MoSi2 [I4/mmm] (C11b structure, in tension along [111], other stresses relaxed) was studied in RPBE (remark: the same calculation in r2SCAN missed its lab check; in r2SCAN an instability sets in before the peak), where its theoretical tensile strength, taken at the first true-stress peak equals 35.5 GPa.